{"formula": "sigma-9 (114)[1-10] symmetric tilt grain boundary in bcc Mo containing Mn", "case": "one solute per 0.84 nm² of GB, occupying the most loosely packed Mo site", "xc": "r²SCAN", "remark": "this method missed its lab check", "E_seg relative to a substitutional site in bulk Mo (negative if bound) [eV]": -0.45}
{"formula": "Si at the Mo(110)/TiN(111) coincidence interface with N-terminated TiN", "case": "interfacial solute density of one atom per 0.98 nm², 14:13 surface cells in coincidence at 0.8°, TiN side strained by 0.2% and -2.7%", "xc": "PBEsol", "remark": "not checked against measurements; an idealized interface, with no sites tried inside the TiN", "impurity segregation energy from substitutional solution in bulk molybdenum, energetically most favourable site (negative if bound) [eV]": -0.22}